First-principles data

lithium magnesium tin bromide (Li2MgSnBr6) (R3), 119Sn Mössbauer spectroscopy by r2SCAN+rVV10 -> Sn isomer shift relative to CaSnO3 or SnO2 4.26 mm/s, ΔE_Q(Sn) -0.08 mm/s, main component V_zz of the EFG tensor at Sn 0.98 ×10²¹ V/m², electric field gradient asymmetry η at the tin nucleus 0.00
Ra(PF6)2 (P1) by r2SCAN with spin–orbit coupling -> r²SCAN bandgap including SOC 8.37 eV
BaLa2TiN4 (Cmcm) by r2SCAN shifted to the HSE06 gap -> n_a(589 nm) 2.89, n_b(589 nm) 2.89, refractive index for 589 nm light polarised parallel to the c-axis 2.95
C13H9CdNO4 (C2/c) by r2SCAN+rVV10 -> density 1.95 g/cm3